Computed values

Crystal & Space group & Method & 4p-projected electron count per Ge site in the occupied bands & Germanium 4p band centre (filled states only, Fermi level at zero) [eV] \\
\hline
MnAl$_2$Ge & No. 63 & r2SCAN meta-GGA & 2.8 & -4.09 \\